Computed values

am-InGaZnO4, In atom (with a share of the trapped electrons; neighbours O at 2.05, 2.22, 2.31, 2.32 and 2.47 Å; nearest metal In at 2.84 Å; 2.14 Å from the defect) at an O vacancy (charge 0; the missing O was bonded to 3 In and 1 Zn; nearest metals In at 1.3 Å, In at 2.1 Å, Zn at 2.2 Å, In at 2.9 Å and Ga at 3.0 Å) by LAK on r2SCAN geometries (remark: such values missed their lab check, which had only other elements; a learned potential made the glass) → C_Q(¹¹⁵In) -355 MHz, asymmetry parameter η of the electric field gradient tensor 0.42